Calculations on the Sc-vacancy pair (Sc(Ga)–V(N)) in wurtzite GaN (charge +2, spin 1/2, about Cs symmetry, nucleus: Ga with 3 N at 1.88 to 1.89 Å, 3.35 Å from the atom with the most spin) with DD-PBE0 on HSE06 geometries (remark: the isotropic part lacks core polarization) yield a ⁶⁹Ga isotropic hyperfine coupling of -37.1 MHz and a dipolar hyperfine coupling T(⁶⁹Ga) (A∥ = A_iso + 2T) of 18.8 MHz.